First-principles data

crystal; space group; case; functional; remark; substitution energy [eV]
La2FeZnO6; R-3; Sr substituting for La, 1 in 8; r²SCAN+rVV10; doubtful: it includes the strain energy of another functional's geometry; 2.1